First-principles data

formula	system	theory	remark	change in ionization potential relative to the bare film (from the bulk VBM, averaged over both surfaces) [eV]
polar o-phase (Pca21) HfO2 (101) film with 8 layers of metal ions and vacuum on both sides	P ∥ c, 5 H2O(ads) per face, 36 Å² cell	one-shot HSE06 on r2SCAN+rVV10 orbitals and geometries	not checked against measurements; the bare film is only metastable; some molecules are loosely bound and turn easily; sensitive to the arrangement of H	-0.26
polar o-phase (Pca21) Hf0.5Zr0.5O2 (101) film with 8 layers of metal ions and vacuum on both sides	polar c axis, alternating Hf/Zr planes, 1 × (O → NH) per 37 Å² surface cell on each side	r2SCAN+rVV10	not checked against measurements; the bare film is only metastable; it may have no barrier to the lower form; sensitive to the arrangement of H; only metastable	-0.47
theta-Al2O3 (001) slab model (space group C2/m, 6 cation layers, no substrate)	indexing cell 11.8 × 2.9 × 5.6 Å, surface cell 2×1, HCl coverage per face: 2 per 34 Å²	one-shot HSE06 on r2SCAN+rVV10 orbitals and geometries	not checked against measurements; sensitive to the arrangement of H	-1.85
polar o-phase (Pca21) ZrO2 (011) film with 8 layers of metal ions and vacuum on both sides	bulk P ∥ c, 1 × [substitutional N_O on the +P face, H⁺(ads) on the −P face] per 38 Å² cell	r2SCAN+rVV10	not checked against measurements; the bare film is only metastable; sensitive to the arrangement of H	0.00